Calculated properties

We ran r²SCAN-D4//ωB97X-D3(BJ) on the gas-phase ion-pair formation e⁻ + Zr(NHMe)4 → Zr(NHMe)3⁺ + NHMe⁻ + e⁻ (remark: not checked against measurements) and found that its 0 K thermochemical limit for the reaction is 8.77 eV.
We ran CCSD(T)//ωB97X-D3(BJ) on the dissociative attachment of a free electron to WH2Cl2 (gas phase, products WHCl2⁻ and H) (remark: not checked against measurements) and found that its 0 K thermochemical limit for the reaction is 1.05 eV.
When the gas-phase dissociative ionization e⁻ + SiH3(OMe) → SiH3 + OCH3⁺ (rearranged) + 2 e⁻ is calculated with CCSD(T)//ωB97X-D3(BJ) (remark: not checked against measurements), the 0 K thermochemical limit for the reaction is 11.87 eV.
When the gas-phase dissociative ionization e⁻ + GaCl(OEt) → Ga(OEt)⁺ + Cl + 2 e⁻ is calculated with ωB97M-V//ωB97X-D3(BJ) (remark: not checked against measurements), the 0 K thermochemical limit for the reaction is 10.89 eV.